First-principles data

gas-phase dissociation Ru(allyl)I(CO) → Ru(allyl)(CO) + I by r²SCAN-D4//ωB97X-D3(BJ) (remark: not checked against measurements) -> bond dissociation energy (BDE) at 0 K 3.05 eV